Simulation summary

Crystal & Case & Functional & Remark & Result \\
\hline
slab model of the orthorhombic Pca21 ZrO$_2$ (011) surface (free-standing, 8 cation layers) & polar c axis, 1 O replaced by 2 Cl apiece on each surface per 38 Å² cell, faces labeled by the as-cut polarization & PBEsol on r2SCAN+rVV10 geometries & not checked against measurements; the film left that phase as it relaxed, and what it became depends on the search & excess energy per surface area (mean of both faces, relative to the crystal and free HCl and H2O at 0 K) 0.560 J/m²; energy relative to the bulk monoclinic (P21/c) phase and free HCl and H2O at 0 K 217.6 meV per cation; vacuum level at the polarization's positive face minus that at its negative face 0.00 eV \\
slab model of the orthorhombic Pca21 Hf$_{0.5}$Zr$_{0.5}$O$_2$ (111) surface (free-standing, 3 cation layers) & P ∥ c, alternating Hf/Zr planes, 4 H$_2$O(ads)/45 Å² on each face & r2SCAN+rVV10 & not checked against measurements; includes the effect of the field from its faces' net charge & excess energy per surface area (mean of both faces, relative to the crystal and free H2O at 0 K) -0.243 J/m²; energy relative to the bulk monoclinic (P21/c) phase and free H2O at 0 K -76.1 meV per cation \\
vacuum-separated HfO$_2$ (110) slab containing 6 cation planes and constructed from the tetragonal structure (space group P42/nmc) & hkl in the 3.6 × 3.6 × 5.2 Å cell setting, 1 NH$_3$/26 Å² adsorbed on each face & r2SCAN on r2SCAN+rVV10 geometries & not checked against measurements; the film left that phase as it relaxed, and what it became depends on the search & excess energy per surface area (mean of both faces, relative to the crystal and free NH3 at 0 K) 0.406 J/m²; energy relative to the bulk monoclinic (P21/c) phase and free NH3 at 0 K 257.3 meV per cation \\